r2SCAN+rVV10 gives a-Ga2O3-In2O3-WO3 (31.9 mol% WO3 and 26.1 mol% In2O3, balance Ga2O3) (remark: a learned potential made the glass) an electronic dielectric constant of 3.85 and a static dielectric constant of 14.2.

r2SCAN+rVV10 gives amorphous Si34Ge8Se58 (remark: a learned potential made the glass) an electronic dielectric constant of 5.96 and a static dielectric constant of 8.26.

r2SCAN+rVV10 predicts that amorphous SrO-doped ZrO2 (19 mol% SrO) (remark: a learned potential made the glass) has an electronic dielectric constant of 4.29 and a static dielectric constant of 21.4.

r2SCAN+rVV10 gives amorphous Hf80Al11Zr9 oxynitride with 19% N (remark: a learned potential made the glass) an electronic dielectric constant of 4.82 and a static dielectric constant of 21.2.

r2SCAN+rVV10 gives amorphous Sn45Al28In27 oxide (remark: a learned potential made the glass) an electronic dielectric constant of 3.93 and a static dielectric constant of 14.1.

r2SCAN+rVV10 predicts that amorphous Zr53La47 oxide (remark: a learned potential made the glass) has an electronic dielectric constant of 4.34 and a static dielectric constant of 25.0.

r2SCAN+rVV10 gives a-Se56Ge26Te18 (remark: a learned potential made the glass) an electronic dielectric constant of 8.04 and a static dielectric constant of 11.4.

r2SCAN+rVV10 gives amorphous Hf82Ta18 oxide (remark: a learned potential made the glass) an electronic dielectric constant of 4.46 and a static dielectric constant of 20.2.

r2SCAN+rVV10 gives a-Al2O3-SiO2-ZrO2 (19.4 mol% SiO2 and 19.4 mol% ZrO2, balance Al2O3) (remark: a learned potential made the glass) an electronic dielectric constant of 3.00 and a static dielectric constant of 9.71.

r2SCAN+rVV10 gives a-GeO2-SiO2-ZnO-TiO2 (11 mol% SiO2, 10 mol% ZnO and 6 mol% TiO2, balance GeO2) (remark: a learned potential made the glass) an electronic dielectric constant of 2.84 and a static dielectric constant of 6.98.

r2SCAN+rVV10 predicts that a-In0.41Sn0.36Ga0.23O1.68 (remark: a learned potential made the glass) has an electronic dielectric constant of 4.20 and a static dielectric constant of 14.3.

r2SCAN+rVV10 gives a-Al2O3-ZrO2 (36.1 mol% Al2O3, balance ZrO2) (remark: a learned potential made the glass) an electronic dielectric constant of 3.87 and a static dielectric constant of 16.8.

r2SCAN+rVV10 gives a-Li0.2Ta0.2O0.6 (remark: a learned potential made the glass) an electronic dielectric constant of 3.70 and a static dielectric constant of 16.6.

r2SCAN+rVV10 gives a-TiO2-Nb2O5-Bi2O3 (16.9 mol% Nb2O5 and 13 mol% Bi2O3, balance TiO2) (remark: a learned potential made the glass) an electronic dielectric constant of 5.32 and a static dielectric constant of 31.8.

r2SCAN+rVV10 predicts that a-Se48As39Te13 (remark: a learned potential made the glass) has an electronic dielectric constant of 9.87 and a static dielectric constant of 14.6.

r2SCAN+rVV10 gives a-(SiO2)0.575(CaO)0.183(MgO)0.099(Na2O)0.11(Li2O)0.033 (remark: a learned potential made the glass) an electronic dielectric constant of 2.42 and a static dielectric constant of 7.13.

r2SCAN+rVV10 predicts that a-TiO2-Ta2O5-HfO2-TeO2 (22.9 mol% TeO2, 14.3 mol% Ta2O5 and 8 mol% HfO2, balance TiO2) (remark: a learned potential made the glass) has an electronic dielectric constant of 4.70 and a static dielectric constant of 21.9.

r2SCAN+rVV10 predicts that a-SiO2-Al2O3-TiO2-P2O5 (27.8 mol% TiO2, 22.2 mol% Al2O3 and 4.4 mol% P2O5, balance SiO2) (remark: a learned potential made the glass) has an electronic dielectric constant of 2.85 and a static dielectric constant of 7.27.

r2SCAN+rVV10 gives a-Ge50S35Te15 (remark: a learned potential made the glass) an electronic dielectric constant of 12.9 and a static dielectric constant of 27.7.

r2SCAN+rVV10 predicts that a-Hf0.54Al0.46OxNy (N/(N+O) = 0.44) (remark: a learned potential made the glass) has an electronic dielectric constant of 4.84 and a static dielectric constant of 18.3.

r2SCAN+rVV10 predicts that a-Ta2O5-TiO2-HfO2 (22.4 mol% TiO2 and 17.6 mol% HfO2, balance Ta2O5) (remark: a learned potential made the glass) has an electronic dielectric constant of 4.51 and a static dielectric constant of 21.5.

r2SCAN+rVV10 gives a-Sr0.2Ti0.2O0.6 (remark: a learned potential made the glass) an electronic dielectric constant of 3.76 and a static dielectric constant of 14.8.

r2SCAN+rVV10 predicts that amorphous Ti51Ba49 oxide (remark: a learned potential made the glass) has an electronic dielectric constant of 3.79 and a static dielectric constant of 15.6.

r2SCAN+rVV10 gives a-Al2O3-HfO2-SiO2 (37.5 mol% SiO2 and 25 mol% Al2O3, balance HfO2) (remark: a learned potential made the glass) an electronic dielectric constant of 3.08 and a static dielectric constant of 9.44.